Calculated properties

When trigonal Ag2NaCsSe2 in P-3m1, no. 164 is calculated with MS-PBEl, the calculated band gap is 0.28 eV.